Calculated properties

H interstitial near the amorphous ZrO2/amorphous Al2O3 interface, 0.6 Å from interface 1 in a-Al2O3, bonded to 1 O for q = +1 and to 2 Zr for q = -1 by r2SCAN (remark: one site in one model; shallow levels aren't counted) → stable charge with the Fermi level at the VBM of amorphous ZrO2 1 e, stable charge with the Fermi level at the CBM of amorphous ZrO2 -1 e